crystal  system  functional  remark  ΔBE(Zn 2p3/2) vs. the substrate peak [eV]
fluorinated ZnO(10-10) surface of wurtzite, 11.9 F per nm²  surface Zn atom (bonded to 2 F and O, and to Cl of the adsorbate; 0.1 Å below the adsorbate-free surface's top heavy atom; one of 2 alike) beside reacted SiHCl3 (split into Cl2HSi (on O) and Cl (on Zn)), adsorbed at a surface density of 0.75 × 10¹⁴ per cm²  PBEsol ΔSCF on r²SCAN+rVV10 geometries  its lab check passed, but had no case like this; the surface is metastable, as it has a lower form; other products may be lower  0.81